DFT results

| Formula | Symmetry | Case | Method | Remark | Result |
|---|---|---|---|---|---|
| orthorhombic Al3 Cu2 Ir2 Ni1 | No. 35 | - | TM | - | density of states N(E) averaged over approximately EF ± 0.4 eV 0.526 states/eV per atom |
| monoclinic Ni2 Pd3 | No. 15 | - | DFT-PBEsol | - | density of states N(E) averaged over approximately EF ± 0.4 eV 1.486 states/eV per atom; spin polarization near EF -53.87 %; largest atomic spin magnetic moment 0.856 μB |
| rhombohedral Au2 Pd1 Sn3 | No. 167 | Ga-on-Sn substitution, doped with 16.7% gallium | optB86b-vdW | - | density of states N(E) averaged over approximately EF ± 0.4 eV 0.378 states/eV per atom |
| orthorhombic ordered Zr₀.₂₅Ti₀.₇₅N | No. 47 | - | DFT (LDA) | - | density of states N(E) averaged over approximately EF ± 0.4 eV 0.415 states/eV per atom |
| orthorhombic Ir1 Si1 Ti1 | No. 62 | W-on-Ti substitution, substitution level 1/8 | optB86b-vdW | - | density of states N(E) averaged over approximately EF ± 0.4 eV 0.590 states/eV per atom |
| tetragonal Ca1 Ge1 Ir2 Ti1 | No. 119 | neutral Ti antisite on the Ca site, 25-atom supercell | HISS | - | density of states N(E) averaged over approximately EF ± 0.4 eV 0.435 states/eV per atom |
| monoclinic La3 N1 Se1 Te1 | No. 11 | - | HSE03 | - | density of states N(E) averaged over approximately EF ± 0.4 eV 0.395 states/eV per atom |
| monoclinic Cu8 Hf1 In3 | No. 8 | Sn-on-In substitution (next to 12 Cu, 3 Hf and 1 In), substitution level 1/9 | DFT-PBEsol | - | density of states N(E) averaged over approximately EF ± 0.4 eV 0.312 states/eV per atom |
| TaNbSi3C5 | P3m1 | neutral Ta-on-Nb antisite, 40-atom cell | OFR2 | - | density of states N(E) averaged over approximately EF ± 0.4 eV 0.320 states/eV per atom |
| tetragonal ordered La₄As₂.₅P₀.₅ | No. 82 | Zr-on-La substitution (9-fold site), substitution level 1/16 | DFT-PBEsol | - | density of states N(E) averaged over approximately EF ± 0.4 eV 0.800 states/eV per atom |
| monoclinic Se3 Zr1 | No. 11 | B-on-Se substitution (site 3 of 3), substitution level 1/24 | HSE06+D3(BJ) | - | density of states N(E) averaged over approximately EF ± 0.4 eV 0.083 states/eV per atom |
| tetragonal Au1 Co2 Cu1 N1 | No. 123 | - | DFT (LDA) | - | density of states N(E) averaged over approximately EF ± 0.4 eV 0.942 states/eV per atom; spin polarization near EF -46.79 %; largest atomic spin magnetic moment 0.978 μB |
| monoclinic Co1 Mo5 Ru8 | No. 8 | - | DFT (r2SCAN) | - | density of states N(E) averaged over approximately EF ± 0.4 eV 0.961 states/eV per atom |
| orthorhombic Ni1 Zn6 | No. 63 | neutral Zn vacancy defect (next to 2 Ni and 7 Zn), 28-atom supercell | DFT (r2SCAN) | - | density of states N(E) averaged over approximately EF ± 0.4 eV 0.300 states/eV per atom |
| W3ReSe8 | Imm2 | - | GFN1-xTB (tight binding) | - | density of states N(E) averaged over approximately EF ± 0.4 eV 0.217 states/eV per atom |
| tetragonal ordered RuGe₀.₅Sn₀.₅ | No. 123 | neutral Ge vacancy defect, 32-atom supercell | HSE03 | - | density of states N(E) averaged over approximately EF ± 0.4 eV 0.253 states/eV per atom |
| rhombohedral Al9 Mg5 | No. 166 | Pb-on-Al substitution (site 1 of 3), substitution level 1/36 | r2SCAN+SOC | - | density of states N(E) averaged over approximately EF ± 0.4 eV 0.388 states/eV per atom |
| Sc2Pt10SbAs | I4/mmm | - | HSEsol | doubtful: the average over energy may be far from the value at the Fermi level itself, and can even change the other way | density of states N(E) averaged over approximately EF ± 0.4 eV 0.147 states/eV per atom |
| Au8Cu3 | C2/m | - | r2SCAN+SOC | - | density of states N(E) averaged over approximately EF ± 0.4 eV 0.292 states/eV per atom |
| Ir2Cu2S5O | P1 | - | DFT (LDA) | - | density of states N(E) averaged over approximately EF ± 0.4 eV 0.578 states/eV per atom |
| rhombohedral In1 Pd4 Sc2 Zn1 | No. 166 | Ta-on-Sc substitution, substitution level 1/8 | DFT-PBEsol | - | density of states N(E) averaged over approximately EF ± 0.4 eV 0.549 states/eV per atom |
| sudovikovite (PtSe₂) | - | Ta-on-Pt substitution, substitution level 1/18 | DFT (LDA) | - | density of states N(E) averaged over approximately EF ± 0.4 eV 0.289 states/eV per atom |
| rhombohedral Mg3 Pd4 Sb1 | No. 166 | neutral Sb vacancy defect, 32-atom supercell | hybrid DFT (HSE06) | - | density of states N(E) averaged over approximately EF ± 0.4 eV 0.296 states/eV per atom |
| monoclinic Ag5 Au7 | No. 12 | - | r2SCAN-L | doubtful | density of states N(E) averaged over approximately EF ± 0.4 eV 0.251 states/eV per atom |